First-principles data

At the GGA-PBE level, TaSi₃C₂Ge₂ (Pm, No. 6) (ε_[100] = +0.8%, uniaxial) shows a d_max from C to its first coordination shell of 1.891 angstrom.